crystal; symmetry; functional; fraction of the Wulff shape covered by the predominant {hkl} family [%]; average surface energy γ_avg of the Wulff particle [J m-2]
SbTe5; C2; r²SCAN+D4; 35; 0.24